Simulation summary

formula; case; method; remark; quadrupole coupling C_Q of ¹⁷O [MHz]
a-InGaZnO4 at a low density of 5.24 g/cm³; "O atom (bonded to 1 In and 2 Ga; to 1 In, 2 Ga and 1 Zn without the defect; 3.98 Å from the defect) at an O vacancy holding two H (charge 0; as two H on metals; the missing O was bonded to 2 In and 2 Zn; nearest metals In at 1.9 Å, In at 2.2 Å, Zn at 2.3 Å, Zn at 2.3 Å and Ga at 3.4 Å)"; LAK on r²SCAN geometries; "such values missed their lab check; a learned potential made the glass"; 4.19